Calculations on YAmV₂O₈ (I4̄m2) with DFT-r2SCAN yield a largest local spin moment inside an integration sphere of 5.39 Bohr magnetons.